Computed values

Within DFT (LDA), Ni2AgSn (Fm-3m) (+3.6% biaxial strain in the (110) plane, other dimensions held) is found to have an electronic density of states near the Fermi level (within about 0.2 eV) of 0.618 states/eV per atom and an average vF of 5.701 10⁵ m/s. ordered Sn0.5Ge0.2Si0.3 (R3m) was studied in r2SCAN+rVV10, where its electronic density of states near the Fermi level (within about 0.2 eV) equals 0.089 states/eV per atom. YNbSe2Te2 (P-6m2) (at 8 GPa) was studied in rSCAN, where its electronic density of states near the Fermi level (within about 0.2 eV) equals 0.864 states/eV per atom. NbTi3Si4 (Pmmm) (-1.2% biaxial strain in the (001) plane) was studied in DFT-PBE, where its electronic density of states near the Fermi level (within about 0.2 eV) equals 0.541 states/eV per atom. Within DFT (LDA), GeMoS3 (P21/m) is found to have an electronic density of states near the Fermi level (within about 0.2 eV) of 0.163 states/eV per atom. Cu2AgF4 (Cmmm) was studied in DFT-PBEsol, where its electronic density of states near the Fermi level (within about 0.2 eV) equals 0.568 states/eV per atom, its spin polarisation in the vicinity of the Fermi level equals -92.80 % and its maximum site-projected spin moment equals 0.403 μB. TiVO4 (Cmmm) (-1% uniaxial strain along [001]) was studied in DFT-PBEsol, where its electronic density of states near the Fermi level (within about 0.2 eV) equals 0.456 states/eV per atom, its spin polarisation in the vicinity of the Fermi level equals 97.55 % and its maximum site-projected spin moment equals 0.936 μB. Bi (P63/mmc) was studied in DFT-PBE, where its electronic density of states near the Fermi level (within about 0.2 eV) equals 0.642 states/eV per atom, its average vF equals 11.12 10⁵ m/s and its energy relative to the R-3m phase equals 141.6 meV/atom.